Computed values

| Compound | Case | Theory | Remark | Energy of adsorption of the unreacted species (exothermic taken as negative) [eV] | Final-state energy with the by-product desorbed, referenced to the isolated reactants [eV] | E$_{rxn}$ at the preferred site among those considered (non-interacting reactants to non-interacting products) [eV] | Reaction energy from isolated reactants to adsorbed products (before desorption) [eV] | Energy required to desorb the gaseous product [eV] |
|---|---|---|---|---|---|---|---|---|
| low-cristobalite SiO$_2$(101) carrying 4.9 single (Q³) SiOH groups per 100 Å² | reaction O-SiH2(NMe2)* + NH3 → O-SiH2(NH2)* + HNMe2 (co-reactant's ligand exchange; following O-H* + SiH2(NMe2)2 → O-SiH2(NMe2)* + HNMe2; the grafted Si is bonded to one O of the surface), 1.63 nm² cell | RPBE//r2SCAN+rVV10 | not checked against measurements | -0.34 | -0.14 | -0.22 | -0.29 | 0.15 |